[MS0] (100)-oriented RaLi2GeSe4 surface in I-42m, slab thickness = 3.5 Å: ionisation energy = 5.70 eV
[r2SCAN] (010)-oriented Ga2Rh4La3 surface in C2/m, slab thickness = 6.3 Å: specific surface energy = 1.18 J m⁻²
[r2SCAN] AlNi8Zr3 in Cm, neutral Ni vacancy (site 1 of 4), 36-atom supercell, referenced to the pure elements: formation energy E_f = 1.75 eV
[r2SCAN+rVV10] Y2CrAgC in P4/mmm, Zr substituting for Y, 1 in 12: electronic DOS in a window of about ±0.4 eV centered on the Fermi energy = 0.397 states/eV per atom, spin polarization near E_F = -3.82 %, net spin magnetic moment per cell = 15.3 μ_B, maximum atom-resolved spin moment = 2.492 μ_B